DFT results

[r2SCAN+D3(BJ)] NbW3S6Se2 (space group Imm2), Sb substitutional on Se, sublattice concentration 1/4: density of states N(E) averaged over approximately EF ± 0.4 eV = 0.381 states/eV per atom
[TM] Pt3Al (space group I4/mcm), Ge substituting for Pt (site 1 of 2), 4.17% Ge: density of states N(E) averaged over approximately EF ± 0.4 eV = 0.458 states/eV per atom
[r2SCAN+rVV10] PtNi5Ga2 (space group I4/mmm), neutral vacancy on the Ni sublattice (next to 4 Ga and 8 Ni), 32 atoms per supercell: density of states N(E) averaged over approximately EF ± 0.4 eV = 0.686 states/eV per atom, spin polarization around the Fermi energy = -50.02 %, M_tot per cell = 7.446 μ_B, largest on-site spin moment = 0.570 μ_B
[DFT-LDA] LaPtSb (space group P63mc), neutral La vacancy, 24-atom cell: density of states N(E) averaged over approximately EF ± 0.4 eV = 0.516 states/eV per atom
[BEEF-vdW] HfFe6Ga6 (space group Immm): density of states N(E) averaged over approximately EF ± 0.4 eV = 0.602 states/eV per atom, spin polarization around the Fermi energy = -22.10 %, largest on-site spin moment = 1.924 μ_B
[HISS] TiTaMoAl (space group P4mm): density of states N(E) averaged over approximately EF ± 0.4 eV = 0.359 states/eV per atom
[r2SCAN meta-GGA] α-MoB2, Cr substitutional on Mo, sublattice concentration 1/8: density of states N(E) averaged over approximately EF ± 0.4 eV = 0.477 states/eV per atom, spin polarization around the Fermi energy = 11.27 %, largest on-site spin moment = 2.762 μ_B
[DFT (PBEsol)] Co6AlAgCu6 (space group Pm): density of states N(E) averaged over approximately EF ± 0.4 eV = 0.692 states/eV per atom, spin polarization around the Fermi energy = -52.76 %, largest on-site spin moment = 1.711 μ_B, alloy formation enthalpy from the R3m parent compounds Co3AgCu3 and Co3AlCu3 = -30.25 meV/atom